Computed values

detailed balance with unit sticking on rev-vdW-DF2 run on Cu(hfac)(vtms) adsorbed on Cu(111), hfac: hexafluoroacetylacetonate, vtms: vinyltrimethylsilane, SiC5H12 (remark: this method missed its lab check on binding energies) finished: log10 of the desorption rate constant in s⁻¹ (200 °C) = 5.1, log10 of the desorption rate constant in s⁻¹ (300 °C) = 7.3, log10 of the desorption rate constant in s⁻¹ (400 °C) = 8.7
PBEsol on HSE06 geometries run on diamond cubic silicon (space group Fd-3m), C–vacancy pair, charge +1, spin 1/2, about C3v symmetry, nucleus: Si with 1 C at 1.91 Å and 3 Si at 2.38 to 2.41 Å, 1.91 Å from the atom with the most spin, mean of 3 alike (remark: sensitive to the k-mesh) finished: net spin on the atom (in its Voronoi cell) = 0.013 electrons